{"compound": "solid Mn(C6H5O)(CO)3 (C6H5O has SMILES [O-]C=C1C=CC=C1)", "system": "molecular solid, P21/c, 4 f.u. per primitive cell", "method": "rev-vdW-DF2", "mean bond length ⟨d(Mn–C)⟩ [angstrom]": 2.008, "shortest non-bonded O...H distance between molecules [angstrom]": 2.35, "shortest non-bonded O...C distance between molecules [angstrom]": 3.08, "shortest non-bonded C...H distance between molecules [angstrom]": 2.92, "shortest non-bonded Mn...O distance between molecules [angstrom]": 4.07}